Computed values

- PtAl3 (space group P-3m1, No. 164): DFT-PBEsol electronic density of states near the Fermi level (within about 0.2 eV) 0.352 states/eV per atom, mean Fermi speed 7.079 10⁵ m/s, direction-averaged Drude plasma frequency 6.858 eV, intraband plasma energy for polarisation parallel to the basal plane 7.100 eV, directionally averaged resistivity–mean free path product 9.764 10⁻¹⁶ Ω m², product of resistivity and electron mean free path in the ab plane 9.581 10⁻¹⁶ Ω m²
- TaNSe (space group R-3m, No. 166): HSE06+D3(BJ) calculated VBM–CBM gap 0.6 eV